Computed values

K2Au2I3Cl (Cm) by DFT (PBEsol) -> mean electron effective mass 0.54 electron masses
W5Ru3 (Cmmm) by PET-OMat-S (machine-learned potential) -> shear modulus (Hill average) 111.8 GPa, Young's modulus (Hill average) 296.7 GPa, Poisson's ratio (Hill average) 0.327, longitudinal speed of sound in a polycrystal 5.139 km/s, transverse speed of sound in a polycrystal 2.607 km/s, elastic Debye temperature 349.5 K
BeCd2ZnTe4 (R3m) by r2SCAN meta-GGA -> calculated band gap 1.50 eV
KCdYF6 (P312) by DFT (PBEsol) -> bulk modulus 26 GPa
MgWS4 (C2/c) by GW (G0W0@HSE06) -> calculated smallest direct gap 1.825 eV
Li4ZnAs2 (R-3m) by r2SCAN meta-GGA -> mean electron effective mass 0.54 electron masses
NbRuAl2 (P4/mmm) by HSE06 hybrid DFT (remark: without LO-TO splitting) -> highest zone-center phonon frequency 402 cm⁻¹
GaScIn2N4 (Cm), biaxial ε∥ = +1%, (100) plane by MACE-MPA-0 (machine-learned potential) -> lowest optical phonon at the zone centre (negative if imaginary) 56.62 cm⁻¹
Cu4Si (I4/m) by optB86b-vdW -> density of states within about 0.4 eV of the Fermi level 0.261 states/eV per atom
MnNi4 (Immm) by MACE-MPA-0 (machine-learned potential) -> formation energy -0.03 eV per atom
Pb3ZnSe4 (Amm2) by WC -> volume 26.7 Å³ per atom
TaNi3 (Pm-3m) by r2SCAN meta-GGA -> formation energy -0.16 eV per atom
Y3AlC (Pm-3m) by r2SCAN meta-GGA -> volume 23.3 Å³ per atom
TaTiWSi6 (Fmm2) by v2-sregTM -> density of states within about 0.2 eV of the Fermi level 0.261 states/eV per atom
HfZrSiP (R3m) by HSE06 hybrid DFT -> density of states within about 0.2 eV of the Fermi level 0.519 states/eV per atom, mean Fermi velocity 3.781 10⁵ m/s
MgLaAgAu (R3m) by DFT (PBEsol) -> formation energy -0.51 eV per atom